{"compound": "Co₂WMnTi₈", "space_group": "C2/m", "method": "DFT (PBEsol)", "volume [Å³/atom]": 14.3}